Simulation summary

AlSb (F-43m), Al PKA, bonded to 4 Sb, 144-atom cell at 0 K, kicked along [0.27 -0.77 1], 48° from pointing at a bonded neighbour, on a line that passes 1.1 Å from the Al atom 4.2 Å ahead | r²SCAN molecular dynamics | peak kinetic energy of the most energetic secondary recoil for a primary recoil of 6.91 eV: 0.8 eV | peak kinetic energy of the most energetic secondary recoil for a primary recoil of 8.29 eV: 0.8 eV | peak kinetic energy of the most energetic secondary recoil for a primary recoil of 9.09 eV: 0.9 eV | peak kinetic energy of the most energetic secondary recoil for a primary recoil of 9.95 eV: 0.6 eV